Simulation summary

We ran r²SCAN on Cl solute at the Σ9(114)[1-10] STGB in fcc Cu (substituting on the most compressed Cu site, one solute atom per 1.08 nm²) (remark: this method missed its lab check) and found that its segregation energy from a substitutional site in bulk Cu (negative if bound) is -0.21 eV.